Cd3HgSeTe3 (space group Cm)
functional: r2SCAN
formation energy: -0.50 eV per atom

Ti₂HfSb (space group Cmcm, no. 63)
functional: PET-MAD-S 1.6 (machine-learned potential)
formation energy: -0.45 eV per atom

CuIr₄RuW₂ (space group P3m1, no. 156), (112̄0) face, 4.1 Å film
functional: BLYP
density of states within about 0.2 eV of the Fermi level: 1.381 states/eV per atom

Al₆CuNi₄Pt (space group P4mm, no. 99), neutral aluminum antisite on the nickel site (site 1 of 4), 24-atom cell, from the pure elements
functional: MACE-MPA-0 (machine-learned potential)
formation energy: 2.17 eV

AuNi₂PtSc₄ (space group R3̄m, no. 166)
functional: PET-OMat-S (machine-learned potential)
formation energy: -0.75 eV per atom

Sn₂Ni₃Sb₂ (space group P1, no. 1), neutral antimony antisite on the tin site (6-fold site), 35-atom cell
functional: HSE06
density of states within about 0.4 eV of the Fermi level: 0.327 states/eV per atom

Cu2HgSnTe4 (space group I-42m), Co substituting for Sn, 1 in 4
functional: PBEsol
remark: doubtful: the moment doesn't fit the electron count, so bands are partly filled on this k-mesh
net spin moment of the cell: 1.754 μB
largest spin moment on one atom: 1.345 μB

Sr₂NH (space group R3̄m, no. 166), (112̄0) face, 13.2 Å film
functional: MVS
theoretical band gap: 1.50 eV

SrCa2Au3 (space group P4/mmm), (101) surface, 10.3 Å film
functional: MS-B86bl
density of states within about 0.2 eV of the Fermi level: 0.629 states/eV per atom

cubic Sc₂O₃ (space group Ia3̄, no. 206), substitutional gadolinium impurity at the scandium site (site 1 of 2), 1 in 16
functional: PBEsol
lattice constant a: 9.847 Å
mean distance from the doped site to its 6 nearest neighbours: 2.255 Å
change in volume per atom: 1.805 %

AlYO₃ perovskite, substitutional tantalum impurity at the yttrium site, 1 in 8
functional: PBEsol
substitution energy: 6.82 eV

Cs6Ag3AuI2 (space group C2)
functional: PBEsol
formation energy: -0.45 eV per atom